{"formula": "TiTaSn", "case": "film with its surfaces parallel to the (001) planes, ca. 7 Å thick, outermost tin exchanged for aluminum", "xc": "r2SCAN", "electron work function [eV]": 4.53}
{"formula": "Ta5Nb2Co6", "sg": "R-3m", "case": "(10-11) face, film 4.2 angstroms in thickness", "xc": "HSE03", "net magnetic moment μ [μB/atom]": 0.53}
{"formula": "PdNi3GeSi", "sg": "P3m1", "xc": "PET-OMat-S (machine-learned potential)", "remark": "without LO-TO splitting", "highest-frequency Γ mode without LO–TO splitting [cm-1]": 351}
{"formula": "HfSeH2", "sg": "R-3m", "case": "two-dimensional crystal, 1L", "xc": "HSE12s+SOC", "ionization potential [eV]": 6.06}